[HSE06 ΔSCF on r2SCAN+rVV10 geometries] hydroxylated monoclinic HfO2(-111) surface (2.3 terminal OH/nm², 2.3 bridging OH/nm²), Hf atom (in C9H24HfN3; bonded to 3 N, and to 2 O of the surface) of the adsorbed product of the step O-H* + Hf(NEtMe)4 → O-Hf(NEtMe)3* + HNEtMe, adsorbed at a surface density of 0.76 × 10¹⁴ per cm² (remark: its lab check passed, but had no case like this; the product may have lower forms; less sure for a transition metal in a compound): core-level Hf 4f7/2 binding-energy shift (relative to the substrate's own line) = -0.68 eV